First-principles data

Co2CuSi2 in P4/mbm, substitutional iron impurity at the cobalt site (Fe_Co), 1 of 12 replaced by MACE-MPA-0 (machine-learned potential) -> substitution energy E_sub 0.25 eV
PuCl3 (plutonium(III) chloride) in P6_3/m, substitutional lanthanum impurity at the plutonium site (La_Pu), 1 of 6 replaced by DFT (PBEsol) -> substitution energy E_sub -1.62 eV
Mg2Rh5GaB2 in P4/mbm, substitutional chlorine impurity at the boron site (Cl_B), 1 of 8 replaced by hybrid DFT (HSE06) -> substitution energy E_sub 4.43 eV
Ba2AuAg3Sn4 in C222, substitutional potassium impurity at the barium site (K_Ba), 1 of 6 replaced by DFT (PBEsol) -> substitution energy E_sub 1.72 eV
W3VS7Se in P3m1, Br substituting for Se, 1 in 4 by MACE-MPA-0 (machine-learned potential) (remark: doubtful: it includes the strain energy of another functional's geometry) -> substitution energy E_sub 1.05 eV
Hf3Ta2S5Se5 in P3m1, substitutional arsenic impurity at the sulfur site (As_S) (site 1 of 5), 1 of 15 replaced by PET-OMat-S (machine-learned potential) (remark: doubtful: it includes the strain energy of another functional's geometry) -> substitution energy E_sub 1.31 eV
SrFeGa4 in Pmma, substitutional silicon impurity at the gallium site (Si_Ga) (4-fold site), 1 of 16 replaced by DFT (PBEsol) (remark: doubtful: a label or description may not fit the structure that was computed) -> substitution energy E_sub -0.40 eV
Pt3Au in Pm-3m, substitutional cobalt impurity at the gold site (Co_Au), 1 of 8 replaced by DFT (PBEsol) -> substitution energy E_sub -0.23 eV
SrCu4Sn in F-43m, substitutional silver impurity at the copper site (Ag_Cu), 1 of 16 replaced by SCAN (remark: doubtful: it includes the strain energy of another functional's geometry) -> substitution energy E_sub -0.06 eV
AgCuIn4 in Fmmm, Zn substituting for Cu, 1 in 4 by vdW-DF (remark: doubtful: it includes the strain energy of another functional's geometry) -> substitution energy E_sub -0.04 eV
Sr2Ti2AsSbOF2 in I4mm, substitutional sulfur impurity at the oxygen site (S_O), 1 of 4 replaced by DFT (r2SCAN) -> substitution energy E_sub 3.49 eV
ε-Fe5Al8, substitutional cobalt impurity at the aluminum site (Co_Al) (11-fold site), 1 of 16 replaced by DFT (PBEsol) -> substitution energy E_sub 0.03 eV
Ba2GaAl in R3m, substitutional cadmium impurity at the gallium site (Cd_Ga), 1 of 7 replaced by hybrid DFT (HSE06) -> substitution energy E_sub 0.74 eV
BaAu4In6 in P-6m2, Pb substituting for In (11-fold site), 1 in 18 by hybrid DFT (HSE06) -> substitution energy E_sub 0.47 eV
Zr8C5N3 in R-3m, B substituting for N, 1 in 6 by hybrid DFT (HSE06) (remark: doubtful: it includes the strain energy of another functional's geometry) -> substitution energy E_sub 2.77 eV
Nb3Au2 in I4/mmm, substitutional chromium impurity at the gold site (Cr_Au), 1 of 10 replaced by hybrid DFT (HSE06) -> substitution energy E_sub 0.91 eV
fergusonite yttrium orthoniobate, substitutional arsenic impurity at the niobium site (As_Nb), 1 of 4 replaced by DFT (r2SCAN) -> substitution energy E_sub 5.17 eV
Ba2MgO3 in C2/c, substitutional arsenic impurity at the oxygen site (As_O) (site 1 of 4), 1 of 12 replaced by r²SCAN+D3(BJ)-ATM -> substitution energy E_sub 6.04 eV
IrSn in P-3m1, substitutional lead impurity at the iridium site (Pb_Ir), 1 of 18 replaced by r²SCAN+SOC (remark: doubtful: it includes the strain energy of another functional's geometry) -> substitution energy E_sub 1.83 eV
Cd5ZnSe6 in P1, Au substituting for Cd (site 1 of 5), 1 in 10 by hybrid DFT (HSE06) (remark: doubtful: it includes the strain energy of another functional's geometry) -> substitution energy E_sub 2.59 eV
Ga4Al2PAs5 in R3, substitutional tellurium impurity at the arsenic site (Te_As) (site 2 of 3), 1 of 20 replaced by SevenNet-l3i5 (machine-learned potential) -> substitution energy E_sub 0.06 eV
orthorhombic lanthanum yttriate in Pnma, substitutional hydrogen impurity at the oxygen site (H_O) (4-fold site), 1 of 24 replaced by DFT (r2SCAN) -> substitution energy E_sub 6.22 eV
CaMg2Cu2 in I4/mmm, substitutional zinc impurity at the copper site (Zn_Cu), 1 of 10 replaced by MACE-MPA-0 (machine-learned potential) -> substitution energy E_sub -0.18 eV
Cr3Ir in Pm-3n, substitutional tin impurity at the iridium site (Sn_Ir), 1 of 8 replaced by DFT (r2SCAN) -> substitution energy E_sub 1.38 eV